First-principles data

## amorphous In-Ga mixed oxide with a molar In-to-Ga ratio of 1:5, Ga atom (with a share of the trapped electrons; neighbours O at 1.87 and 1.92 Å; H at 1.69 Å; nearest metal Ga at 2.47 Å; 1.69 Å from the defect) at an O vacancy with one H 2.8 Å away (charge -1; as H on metal; the missing O was bonded to 3 Ga; the metals nearest to the vacant site are Ga at 1.5 Å, Ga at 1.7 Å, Ga at 2.2 Å, Ga at 3.2 Å and Ga at 3.3 Å)
r2SCAN meta-GGA results
remark: not checked against measurements; a learned potential made the glass; metals trap two of the electrons, and in HSE06 such forms are almost never as stable as charge +1; without the cell's charged background, about 0.2 eV higher per unit of positive charge; with the core hole its sign may differ
initial-state Ga 1s binding-energy shift (relative to its element's mean in the defect-free film): 0.13 eV
initial-state Ga 1s binding-energy shift (relative to the same atom without the defect): 0.05 eV